First-principles data

Compound, Space group, Method, Result
triclinic MnVWO₆, "P1̄, No. 2", r2SCAN+U, bulk modulus B 123 GPa
cubic Cu₆SnWSe₈, "F4̄3m, No. 216", r2SCAN, CBM effective mass 0.14 mₑ